Computed values

At the MS2 level, PbSb₃ (#166) shows a computed E_g of 0.0 eV. At the DFT-PBEsol level, Au2Si (Fm-3m) shows a computed E_g of 0.0 eV. According to DD-r2SCANH, Ta2O5 (C2/m) (+0.8% uniaxial strain along [001]) has a computed E_g of 6.0 eV. Measurements on unstrained Ta2O5 (phase not stated) find a band gap of 3.9 eV. According to DSH, PbTa₂O₂F₈ (#2) (lattice fixed to that of PbV₂O₂F₈) has a computed E_g of 7.8 eV.